DFT results

Formula, Space group, Case, Functional, Remark, Result
gas-phase dissociative ionization e⁻ + RuH(iPr-amd)(CO)2 → RuH(iPr-amd)(CO) + CO⁺ + 2 e⁻, -, "iPr-amd: N,N'-diisopropylacetamidinato", r2SCAN-D4//ωB97X-D3(BJ), not checked against measurements, thermochemical threshold energy at 0 K 16.40 eV
dissociation of adsorbed Ru(dmbd)(CO)3 into adsorbed Ru(CO)3 and adsorbed dmbd on Ru(10-15), -, "dmbd: 2,3-dimethylbutadiene", harmonic transition-state theory on rev-vdW-DF2, this method missed its lab check on barriers; it probably has a faster way to split; DFT didn't follow the whole path, "log10 of the forward rate constant in s⁻¹ (200 °C) 7.8; log10 of the forward rate constant in s⁻¹ (300 °C) 8.8; log10 of the forward rate constant in s⁻¹ (400 °C) 9.5; log10 of the backward rate constant in s⁻¹ (300 °C, per site at unit coverages) -0.7"
SiH3SiH2 on Co/Si-terminated CoSi(100) in the presence of preadsorbed silicon (13.7 × 10¹⁴ atoms/cm²), -, cell cross-section 1.17 nm^2, optB88-vdW//rev-vdW-DF2, the same calculation in rev-vdW-DF2 missed its lab check on clean surfaces, formation energy (against SiH4(g) and H2(g)) -0.92 eV; change in adsorption energy from the clean surface (positive if weaker) 1.20 eV
elementary step WO(CH3)Cl3* + H* → WOCl3* + CH4* on W(110), -, -, rev-vdW-DF2, "the barrier may be far too high, as the path may not begin at the reactant's lowest pose", W-C distance in the transition state (breaking bond) 2.32 Å; C-H distance in the transition state (forming bond) 1.57 Å; magnitude of the transition state's imaginary frequency (rigid slab) 894 cm-1; net Bader charge on the adsorbate in the transition state -1.77 e; zero-point correction to the forward barrier 0.02 eV
gas-phase dissociative electron attachment e⁻ + CrO2(OEt)2 → CrO(OEt)2⁻ + O, -, -, ωB97M-V//ωB97X-D3(BJ), not checked against measurements; the double hybrid and the other functionals disagree, thermochemical threshold energy at 0 K 2.27 eV
gas-phase silylation Mo(CH2CHCH2)Cp(CO)2 + SiHCl3 → Mo(SiCl3)Cp(CO)2 + CH3CHCH2, -, -, r2SCAN-D4//ωB97X-D3(BJ), "not checked against measurements; DFT didn't confirm the whole path; part of the path wasn't followed, so the barrier may be higher", "transition-state enthalpy at 298 K (relative to the separated reactants, singlet path) 85.4 kJ/mol"
bare Pt(111) slab, -, "O atom (in O2; bonded to O, and to 2 Pt of the surface) of reacted O3 (split into O2 (on Pt) and O (on Pt)), surface coverage 0.94 nm⁻²", r2SCAN ΔSCF on r2SCAN+rVV10 geometries, other products may be lower, "core-level O 1s binding energy (from the Fermi level, calibrated to one measured line) 531.30 eV"
a shorted capacitor of tetragonal (P42/nmc) Hf0.5Zr0.5O2 (100) between Pt(110) electrodes, -, "8 cation planes thick, ordered alloy, clamped to the polar phase's lattice, pseudocubic indices, fourfold axis in the plane along the polar phase's long axis, fcc Pt strained to fit the film, abrupt single-domain model, at the narrower of its two interfaces", r2SCAN+rVV10, not checked against measurements; the electrode is strained by up to 5.7%; an electrode reconstructed; the film reconstructed here, distance from the film's outermost cations to the electrode's first plane 2.59 Å; buckling of the electrode's first plane 0.69 Å; Bader charge of the nearer half of the electrode -0.55 e/nm²; mean Bader charge of the film's outermost O -1.14 e; greatest height of the film's O beyond its outermost cations 1.14 Å
gas-phase dissociative electron attachment e⁻ + Co(CO)(NO)(PMe3) → Co(CO)(NO)⁻ + PMe3, -, -, PBE0-D3(BJ)//ωB97X-D3(BJ), not checked against measurements, thermochemical threshold energy at 0 K 0.14 eV
amorphous GeO2 network, -, "reaction Ge-O + NH3 → Ge-NH2 + H-O of one molecule with one Ge-O bond, single reaction site picked for a low TS: breaking bond 1.75 Å, first shell of attacked Ge 4 O, first shell of leaving O 2 Ge, angle at leaving atom 160°", PBE0-D3(BJ) on r2SCAN+rVV10 geometries, a learned potential made the glass; the product is barely a minimum, computed gap of the cell at Γ (at the transition state) 5.50 eV; computed gap of the cell at Γ (in the product) 5.45 eV
clean h-La2O3(0001) surface, -, "ordered monolayer of the carboxylic acid C5H10O2 (R-COOH → RCOO* + H*, R = butyl, H* on a surface anion), areal density 3.74 nm⁻², 2-molecule supercell", optB88-vdW on rev-vdW-DF2 geometries, this kind of calculation missed its lab check; such changes were mostly too negative; includes a rearrangement of the surface, "change in work function on coating (the step in the vacuum level, with no band bending) -0.93 eV"
"yttrium-doped Hf0.5Zr0.5O2 in the polar Pca2_1 phase, Y on 12.5% of cation sites with compensating V_O on 3.12% of O sites", -, "(111) film biaxially strained by 0%, one Hf14Zr14Y4O62 SQS, P reversal in 32 f.u., lowest path found, path unconstrained", HSE06 on r2SCAN+rVV10 geometries, -, computed band gap (at the transition state) 5.0 eV
titanium silicon carbide (Ti3SiC2), #194, "O interstitial, ground-state site, O source: H2O, by-product: H2", r2SCAN+rVV10 on rescaled r2SCAN geometries, "not checked against measurements; the lowest interstitial has a host atom off its site, which may take a high barrier to reach", solution energy (without zero-point energy) -0.34 eV; solution energy (with zero-point energy from r2SCAN) -0.56 eV
MoN, Pnma, "Be migration by the vacancy mechanism, on Mo's site, paired with a vacancy of Mo, axes b < c < a", RPBE on r2SCAN geometries, "not checked against measurements; the perfect host can distort, which makes this less sure; a structure wasn't relaxed in its final electronic state", solute-vacancy binding energy (positive if they attract) 1.06 eV
sapphire (alumina), -, "C replacing Al neighboring C replacing Al, charge +3, spin 1/2, about C1 symmetry, nucleus: Al with 5 O at 1.82 to 1.99 Å, 1.99 Å from the atom with the most spin", r2SCAN on HSE06 geometries, the isotropic part lacks core polarization, isotropic ²⁷Al hyperfine coupling a -12.9 MHz; axial ²⁷Al hyperfine coupling b (A∥ = a + 2b) 0.76 MHz
monoclinic zirconia, -, "C replacing O neighboring Mg replacing Zr, charge 0, spin 1, on the O site with 3 Zr at a mean 2.09 Å, about C1 symmetry, nucleus: C with 1 O at 1.32 Å, 3 Zr at 2.36 to 2.71 Å and 1 Mg at 2.40 Å, part of the defect and with the most spin", r2SCAN on HSE06 geometries, -, net spin on the atom (in its Voronoi cell) 1.184 electrons
non-crystalline Ga-Zn oxide of metal composition Ga:Zn = 2:1, -, "Ga atom (bonded to 4 O at 1.80 to 1.88 Å) (the higher in coupling of 2 such), defect-free, melt-quenched sample 4", r2SCAN with semicore states, such values missed their lab check; a learned potential made the glass, quadrupole coupling C_Q of ⁷¹Ga 13.3 MHz
AlN (P63mc) with P on 2.78% of the N sites (1.3×10²¹ cm⁻³), -, "periodic array of neutral dopants, at the undoped r2SCAN lattice, no spin-orbit coupling", HSE06 on r2SCAN geometries, not checked against measurements, shift of the conduction band edge on doping (aligned at the host's cores) 0.005 eV; spectral weight kept by the conduction band edge 92 %; share of the conduction band edge on P 0.9 %
m-HfO2 (P21/c) with 1.56% S on the anion sublattice, -, "variable-cell relaxation to zero stress, Hf32O63S supercell", r2SCAN+rVV10, not checked against measurements, shortest edge of the pseudocubic cell 5.096 Å; middle edge of the pseudocubic cell 5.219 Å; longest edge of the pseudocubic cell 5.229 Å
single Mn adatom on monolayer h-BN under 1.5% of biaxial tension, -, -, transition-state theory on rev-vdW-DF2, "the same calculation in r2SCAN+rVV10 missed its lab check on barriers; a barrier under about 0.01 eV isn't resolved; a closer site of lower spin may have been missed; the prefactor is assumed, and may be tenfold off; only a scale, as the barrier is under 3 kT", rate per path of hopping in the easiest direction (25 °C) 6e+12 s⁻¹; rate per path of hopping in the easiest direction (100 °C) 7.5e+12 s⁻¹; rate per path of hopping in the easiest direction (250 °C) 1.1e+13 s⁻¹; rate per path of hopping in the easiest direction (400 °C) 1.4e+13 s⁻¹
non-crystalline In-Zn oxide of metal composition In:Zn = 5:1, -, "O atom (bonded to 4 In; 3.03 Å from the defect) at an O vacancy holding one H (charge +1; as H on metal; the missing O was bonded to 2 In and 1 Zn; nearest metals Zn at 1.9 Å, In at 2.2 Å, In at 2.5 Å, Zn at 3.2 Å and In at 3.2 Å)", LAK on r2SCAN geometries, "such values missed their lab check; a learned potential made the glass; the sign means little, as η is near 1", quadrupole coupling C_Q of ¹⁷O 1.96 MHz
bare gold (111) substrate, -, "band of the rock of CH3 bonded to Si (mixed with the antisymmetric Si-C stretch of CH3 bonded to Si; the 3rd highest in wavenumber of 3 such; 2 modes per cell) at the reacting site after the step SiMe3(NMe2) → SiMe3* + NMe2*, supercell cross-section 1.2 nm²", PBEsol, not checked against measurements; the real surface's full reconstruction is left out; the product may have lower forms, "infrared intensity (per cell, field normal to the surface) 0.0 km/mol"
NH2NH adsorbed on Mo(321) already carrying 5.4 I adatoms per square nanometre, -, cell cross-section 1.11 nm^2, rev-vdW-DF2, "the layer rearranges into a higher form than its reference, and a lower one may exist", shortest bond from adsorbate N to surface Mo 2.15 Å; N-H bond length within the adsorbate 1.03 Å; N-N bond length within the adsorbate 1.45 Å
bare TiN(100) surface, -, "ordered monolayer of the thiol C11H22S (R-SH → RS* + ½ H2, R = undec-10-enyl), areal density 4.48 nm⁻², 2-molecule supercell", optB88-vdW on rev-vdW-DF2 geometries, not checked against measurements; noisy by about 0.05 eV, work function of the uncoated surface 3.19 eV